Computed values

* SrSi2 (space group P63/mmc): PET-OMat-S (machine-learned potential) polycrystalline shear modulus in the Voigt-Reuss-Hill approximation 28.05 GPa, E_VRH 71.32 GPa, second-order elastic constant C11 96.72 GPa, second-order elastic constant C12 51.87 GPa, second-order elastic constant C13 33.00 GPa, second-order elastic constant C33 60.68 GPa
* HfOHI (space group R-3m, #166): r2SCAN+D3(BJ) softest optical mode frequency at q = 0 (negative if unstable) 53.44 cm⁻¹